Simulation summary

Compound & Space group & System & Theory & Result \\
\hline
SrAgIn & P31m & Li-on-Ag substitution (next to 3 In and 6 Sr), 1 in 9 & HSE06 & substitution energy 0.34 eV \\
CdInPSe & R3m & - & PBEsol & elastic constant C13 37.80 GPa; elastic constant C33 104.9 GPa; elastic constant C44 19.66 GPa; Poisson's ratio (Hill average) 0.326; longitudinal speed of sound in a polycrystal 4.138 km/s; transverse speed of sound in a polycrystal 2.104 km/s \\
RhPt12In3 & P4/mmm & neutral Pt vacancy (site 3 of 5), 32-atom cell & r²SCAN & density of states within about 0.4 eV of the Fermi level 0.887 states/eV per atom \\
AgCu$_2$SbSe$_4$ & I$\bar{4}$2m & Mg-on-Ag substitution, 1 in 4 & r²SCAN & density of states within about 0.4 eV of the Fermi level 0.273 states/eV per atom \\
Ca$_3$PdNi(010) slab & P2$_1$/m & 8.3 Å film & PBEsol & work function 2.89 eV \\
Cr3Si-type Mo$_3$Al & - & In-on-Al substitution, 25% In & r2SCAN+rVV10 & density of states within about 0.4 eV of the Fermi level 0.442 states/eV per atom \\
RuIr & Pmma & - & r²SCAN & density of states within about 0.2 eV of the Fermi level 0.883 states/eV per atom; mean Fermi velocity 5.132 10⁵ m/s \\
Nb$_2$Cr$_3$Al & R$\bar{3}$m & Cd-on-Al substitution, 1 in 4 & r2SCAN+rVV10 & density of states within about 0.4 eV of the Fermi level 0.633 states/eV per atom \\
ScNi & - & (110)-oriented film, about 9 Å thick, with Pd for the outermost Ni & HSE06 & work function 3.67 eV \\
Hf$_2$TiAl$_3$ & P6$_3$/mmc & - & PBEsol & bulk modulus 120 GPa \\
BaPt$_2$As$_2$ & I4/mmm & neutral Pt vacancy, 25-atom cell & r2SCAN+SOC & density of states within about 0.4 eV of the Fermi level 0.391 states/eV per atom \\
Li$_2$MgIrO$_4$ & P2/m & neutral Mg vacancy, 32-atom cell, from the pure elements & PBEsol & defect formation energy 5.16 eV \\
MnBiO$_4$(110) slab & I4$_1$/amd & 10.2 Å film & HSE06 & work function 6.28 eV \\
Ag$_8$Sb(100) slab & I4/mmm & 4.3 Å film & PET-OMat-S (machine-learned potential) & surface energy 0.84 J/m² \\
Ba$_2$SrSeO$_6$ & Fm$\bar{3}$m & S-on-O substitution, 1 in 24 & DD-r2SCANH & theoretical widest gap near the Fermi level 5.066 eV; theoretical gap between filled and empty levels 5.066 eV \\
Pb$_2$O$_3$ (dilead trioxide) & P2$_1$/c & (001) surface, 7.2 Å film & HSE06 & theoretical smallest direct gap 2.098 eV \\